First-principles data

Ag2Cu2TiTe4 [I-42m, no. 121], biaxially strained by +1.5% in the (001) plane / DFT-r2SCAN / strain energy 2.220 meV atom⁻¹ / average of the two in-plane principal stresses (tension taken as positive) 0.877 GPa